First-principles data

Calculations on an As vacancy near the interface of Al2O3 on As-terminated GaAs(001) (0.7 Å into the GaAs from interface 1, the upper As-terminated (001) face of GaAs against Al2O3, at a site bonded to 2 Al + 2 Ga) with TASK (remark: one site in one model; includes a wider rearrangement of the stack; the defect moves or rebonds away from this site; the same calculation in HSE06 missed its lab check) yield a transition level above valence band of GaAs (0/-1) of 0.10 eV.
With TASK, we obtain for a near-interface H_i at the GaAs(110)/HfO₂ interface (6.2 Å into the GaAs from interface 2, the lower (110) face of GaAs against HfO2, bonded to 1 As + 1 Ga at charge +1, bonded to 1 Ga at charge -1) (remark: one site in one model; a metastable level in HSE06; its depth differs with its charge; the same calculation in HSE06 missed its lab check) a transition level above valence band of GaAs (+1/0) of 1.23 eV.